DFT results

A Ga atom (bonded to 5 O at 1.86 to 2.04 Å) in Ga₂O₃ (amorphous) (defect-free, melt-quenched sample 8) was studied in LAK on r²SCAN geometries (remark: such values missed their lab check; a learned potential made the glass; the sign means little, as η is near 1), where its ⁷¹Ga quadrupolar coupling constant C_Q equals -8.3 MHz.